First-principles data

## phosphosilicate glass (PSG) with P:Si = 1:8 (Si$_{32}$P$_4$O$_{74}$ model), reaction Si-O + H2 → Si-H + H-O of one molecule with one Si-O bond, transition state for attack on a representative 1.62 Å Si–O bond, attacked Si coordinated by 4 O, leaving O by 2 Si at 148° to that bond
r2SCAN+rVV10 results
remark: the glass is a bond-switching model
Bader charge of the attacked Si: 3.20 e
Bader charge of the leaving O: -1.52 e
Bader charge of the molecule's attacking H: -0.60 e
Bader charge of the transferred H: 0.55 e

## Al3 Y1 [P6$_3$/mmc, No. 194]
r2SCAN + defect scattering theory results
remark: not checked against measurements
residual resistivity per at.% of excess Al (dilute limit, with Al on Y's site as the compensating defect): 27.9 μΩ cm

## cubic zinc-blende AlN with 12.5% of the cations substituted by Ca and 12.5% by Si, fully relaxed Al$_{36}$Ca$_6$Si$_6$N$_{48}$ supercell, one special quasi-random structure
r2SCAN+rVV10 results
volume per cation site: 21.89 Å³

## CH$_2$C(C)O* → CH$_2$* + CCO* on Ru(0001)
optB88-vdW//rev-vdW-DF2 results
remark: not checked against measurements
reaction energy (each species adsorbed separately): -0.24 eV

## H at an interstitial site in amorphous In-Ga-Zn oxide (In:Ga:Zn = 1:3:6 at. ratio), charge -1 (hydroxyl), O–Ga bond length 1.90 Å, O–Zn 2.08 and 2.18 Å, H to next O 1.69 Å
DFT (r2SCAN) results
remark: a learned potential made the glass; this method's wavenumbers just missed their lab check
harmonic O-H stretch wavenumber: 2969 cm-1
O-H bond length: 1.005 Å
Bader charge of H: 0.63 e

## NH$_2$/H-terminated AlN(10$\bar{1}$0) (one NH$_2$ on each surface Al, one H on each surface N), band of the antisymmetric N-H stretch of weakly hydrogen-bonded NH2 bonded to Al (4 modes per cell) at the reacting site before the step N-H* + Hf(NMe2)4 → N-Hf(NMe2)3* + HNMe2, cell covering 0.9 square nanometres
r2SCAN+rVV10 results
harmonic wavenumber (intensity-weighted mean): 3554 cm-1
harmonic wavenumber with D in place of H: 2613 cm-1

## layered hexagonal (held flat) AlN with Zn on 8.33% of the cation sites and Si on 8.33% of the cation sites, clamped to the wurtzite phase's (0001) plane at -2% biaxial strain, one quasi-random Al40Zn4Si4N48 cell
HSE06 on r2SCAN+rVV10 geometries results
remark: not checked against measurements
highest filled level relative to the wurtzite film's (aligned at the anions): 0.84 eV
lowest empty level relative to the wurtzite film's (aligned at the anions): 0.48 eV

## CH$_3$OH* dissociation into CH$_3$* and OH* on the Co/Si-terminated CoSi(100) surface
harmonic transition-state theory on optB88-vdW//rev-vdW-DF2 results
remark: the same calculation in rev-vdW-DF2 missed its lab check on barriers
log10 of the forward rate constant in s⁻¹ (200 °C): 0.2
log10 of the forward rate constant in s⁻¹ (300 °C): 2.6
log10 of the forward rate constant in s⁻¹ (400 °C): 4.3
log10 of the backward rate constant in s⁻¹ (300 °C, per site at unit coverages): -6.3
log10 of the reaction probability per collision from the gas (300 °C): -6.7

## formation of [Co(C$_6$H$_5$O$_3$)(H$_2$O)$_4$]⁺ from [Co(H$_2$O)$_6$]²⁺ and C$_6$H$_5$O$_3$⁻ with release of 2 H$_2$O in aqueous solution, ligand, in any protonation state: maltolate
LC-ωPBE-D3(BJ)/SMD//B3LYP-D4 with no outer waters results
remark: the same calculation in ωB97M-V/SMD missed its lab check; the method's mean absolute error on like measurements is 8.8 log units
log10 of the binding constant at 25 °C: 15.2

## [MoO$_3$(C$_2$H$_4$O$_2$)]²⁻ dianion in the aqueous phase, distorted trigonal bipyramidal, singlet, ligand bound by 2 alcohol O; ligand, in any protonation state: ethylene glycol
B3LYP-D4/C-PCM with no outer waters results
zero-point energy: 188.1 kJ/mol
coordination number of Mo: 5

## interstitial C near the interface of SiO2 on 4H-SiC(11-20), 6.4 Å into the 4H-SiC from interface 1, bonded to 1 C + 2 Si at charge +2, bonded to 1 C + 3 Si at charge -2
DFT (r2SCAN) results
remark: one site in one model; the same calculation in HSE06 missed its lab check
transition level above valence band of 4H-SiC (+2/+1): 0.57 eV
transition level above valence band of 4H-SiC (+1/0): 1.19 eV
transition level above valence band of 4H-SiC (0/-1): 2.10 eV
transition level above valence band of 4H-SiC (-1/-2): 2.38 eV

## Ga1 In1 O4 Zn1 [P2/m, No. 10], interstitial fluorine atom, cation-ordered structure, total magnetic moment 1 μB for q = 0 and 0 μB for q = -1
HISS results
remark: this method missed its lab check
transition level above valence band (0/-1): 1.43 eV
transition level below conduction band (0/-1): 2.61 eV

## atomic Cl adsorbed on Mo(110)
r2SCAN+rVV10//rev-vdW-DF2 results
remark: the same calculation in rev-vdW-DF2 missed its lab check on binding energies
harmonic free energy of adsorption at 10 Pa (200 °C): -3.55 eV
harmonic free energy of adsorption at 10 Pa (300 °C): -3.34 eV
harmonic free energy of adsorption at 10 Pa (400 °C): -3.13 eV

## hydroxylated β-Ga2O3(010), with 5.8 terminal OH and 5.8 bridging OH per nm²
HSE06 ΔSCF on r2SCAN+rVV10 geometries results
remark: its lab check passed, but had no case like this; its calibration, in a metal, may not carry over
core-level Ga 2p3/2 binding energy (interior line, about 6 Å deep, from the vacuum level, calibrated to one measured line): 1122.66 eV

## the reaction CH2C(O)CHC(CH2)O* → CH2C(O)CHC(CH)O* + H* on Rh(111) precovered with 6.0 CO per nm², 1.01 nm² cell
harmonic transition-state theory on rev-vdW-DF2 results
remark: this method missed its lab check on clean surfaces' barriers
log10 of the forward rate constant in s⁻¹ (200 °C): 1.9
log10 of the forward rate constant in s⁻¹ (300 °C): 3.9
log10 of the forward rate constant in s⁻¹ (400 °C): 5.3
log10 of the backward rate constant in s⁻¹ (300 °C, per site at unit coverages): 7.3

## gaseous WOCl3(PMe3), name: trichlorooxo(trimethylphosphine)tungsten
ωB97M-V//ωB97X-D3(BJ) results
remark: not checked against measurements
adiabatic electron affinity: 1.89 eV